Calculated properties

With r2SCAN meta-GGA, we obtain for Mg4TiN4 (magnesium titanium nitride) (P-1) (at 300 K) a frequency ω at which the normalized cumulative κL of 100 nm grains reaches 50% of 135 1/cm and a frequency ω at which the normalized cumulative κL of 100 nm grains reaches 90% of 295 1/cm. With r²SCAN+U, we obtain for LaCr(PO4)2 (P-3) (at 300 K) a frequency ω at which the normalized cumulative κL of 100 nm grains reaches 50% of 147 1/cm and a frequency ω at which the normalized cumulative κL of 100 nm grains reaches 90% of 373 1/cm. With r²SCAN+rVV10, we obtain for YScSe3 (yttrium scandium selenide) (R3) (at 300 K) a frequency ω at which the normalized cumulative κL of 100 nm grains reaches 50% of 50 1/cm and a frequency ω at which the normalized cumulative κL of 100 nm grains reaches 90% of 134 1/cm. Calculations on Cs2Al2O(PO4)2 (P-1) (at 300 K) with r2SCAN meta-GGA yield a frequency ω at which the normalized cumulative κL of 100 nm grains reaches 50% of 131 1/cm and a frequency ω at which the normalized cumulative κL of 100 nm grains reaches 90% of 536 1/cm. Calculations on rock-salt BaTe (Fm-3m) (at 600 K) with r²SCAN+rVV10 yield a frequency ω at which the normalized cumulative κL of 100 nm grains reaches 50% of 56 1/cm and a frequency ω at which the normalized cumulative κL of 100 nm grains reaches 90% of 88 1/cm. Calculations on SrMg2N2 (P-3m1) (at 600 K) with r2SCAN meta-GGA yield a frequency ω at which the normalized cumulative κL of 100 nm grains reaches 50% of 113 1/cm and a frequency ω at which the normalized cumulative κL of 100 nm grains reaches 90% of 358 1/cm. Calculations on KNa2AuO2 (potassium sodium gold oxide) (Pnnm) (at 300 K) with r2SCAN meta-GGA yield a frequency ω at which the normalized cumulative κL of 100 nm grains reaches 50% of 51 1/cm and a frequency ω at which the normalized cumulative κL of 100 nm grains reaches 90% of 203 1/cm. With r2SCAN meta-GGA, we obtain for gallium arsenate (I4_1md) (at 600 K) a frequency ω at which the normalized cumulative κL of 100 nm grains reaches 50% of 127 1/cm and a frequency ω at which the normalized cumulative κL of 100 nm grains reaches 90% of 335 1/cm. With r²SCAN+U, we obtain for MnP2O7 (P-1) (at 300 K) a frequency ω at which the normalized cumulative κL of 100 nm grains reaches 50% of 119 1/cm and a frequency ω at which the normalized cumulative κL of 100 nm grains reaches 90% of 323 1/cm. Calculations on Rb2In2As2O (C2/m) (at 300 K) with r²SCAN+rVV10 yield a frequency ω at which the normalized cumulative κL of 100 nm grains reaches 50% of 43 1/cm and a frequency ω at which the normalized cumulative κL of 100 nm grains reaches 90% of 114 1/cm. With r2SCAN meta-GGA, we obtain for CsSb(PO4)2 (P-3) (at 600 K) a frequency ω at which the normalized cumulative κL of 100 nm grains reaches 50% of 80 1/cm and a frequency ω at which the normalized cumulative κL of 100 nm grains reaches 90% of 407 1/cm. With r²SCAN+U+rVV10, we obtain for iron(III) bromide (R-3) (at 300 K) a frequency ω at which the normalized cumulative κL of 100 nm grains reaches 50% of 43 1/cm and a frequency ω at which the normalized cumulative κL of 100 nm grains reaches 90% of 93 1/cm. With r²SCAN+rVV10, we obtain for YAlSe3 (Pm) (at 300 K) a frequency ω at which the normalized cumulative κL of 100 nm grains reaches 50% of 70 1/cm and a frequency ω at which the normalized cumulative κL of 100 nm grains reaches 90% of 169 1/cm. Calculations on AcHICl (R3m) (at 300 K) with r²SCAN+rVV10 yield a frequency ω at which the normalized cumulative κL of 100 nm grains reaches 50% of 46 1/cm and a frequency ω at which the normalized cumulative κL of 100 nm grains reaches 90% of 94 1/cm. With r²SCAN+rVV10, we obtain for HfTeSe (C2/m) (at 600 K) a frequency ω at which the normalized cumulative κL of 100 nm grains reaches 50% of 45 1/cm and a frequency ω at which the normalized cumulative κL of 100 nm grains reaches 90% of 98 1/cm. With r²SCAN+rVV10, we obtain for Sr3Te2Se (Immm) (at 300 K) a frequency ω at which the normalized cumulative κL of 100 nm grains reaches 50% of 63 1/cm and a frequency ω at which the normalized cumulative κL of 100 nm grains reaches 90% of 107 1/cm. Calculations on CuTi2O5 (copper titanium oxide) (C2/c) (at 600 K) with r2SCAN meta-GGA yield a frequency ω at which the normalized cumulative κL of 100 nm grains reaches 50% of 98 1/cm and a frequency ω at which the normalized cumulative κL of 100 nm grains reaches 90% of 453 1/cm. Calculations on Cs2SeCl6 (Fm-3m) (at 300 K) with r²SCAN+rVV10 yield a frequency ω at which the normalized cumulative κL of 100 nm grains reaches 50% of 40 1/cm and a frequency ω at which the normalized cumulative κL of 100 nm grains reaches 90% of 276 1/cm. With r²SCAN+U+rVV10, we obtain for molybdenum trichloride (P-31c) (at 300 K) a frequency ω at which the normalized cumulative κL of 100 nm grains reaches 50% of 53 1/cm and a frequency ω at which the normalized cumulative κL of 100 nm grains reaches 90% of 108 1/cm. Calculations on CaNi(CO3)2 (R-3) (at 300 K) with r²SCAN+U yield a frequency ω at which the normalized cumulative κL of 100 nm grains reaches 50% of 99 1/cm and a frequency ω at which the normalized cumulative κL of 100 nm grains reaches 90% of 218 1/cm. Calculations on Ba2AlRuO6 (barium aluminum ruthenium oxide) (R-3m) (at 600 K) with r2SCAN meta-GGA yield a frequency ω at which the normalized cumulative κL of 100 nm grains reaches 50% of 69 1/cm and a frequency ω at which the normalized cumulative κL of 100 nm grains reaches 90% of 320 1/cm. With r²SCAN+rVV10, we obtain for Ge2O3 (R-3) (at 600 K) a frequency ω at which the normalized cumulative κL of 100 nm grains reaches 50% of 74 1/cm and a frequency ω at which the normalized cumulative κL of 100 nm grains reaches 90% of 182 1/cm. Calculations on trirutile iron tellurate (at 600 K) with r²SCAN+U yield a frequency ω at which the normalized cumulative κL of 100 nm grains reaches 50% of 108 1/cm and a frequency ω at which the normalized cumulative κL of 100 nm grains reaches 90% of 278 1/cm. Calculations on KLiS (potassium lithium sulfide) (P4/nmm) (at 300 K) with r2SCAN meta-GGA yield a frequency ω at which the normalized cumulative κL of 100 nm grains reaches 50% of 82 1/cm and a frequency ω at which the normalized cumulative κL of 100 nm grains reaches 90% of 181 1/cm.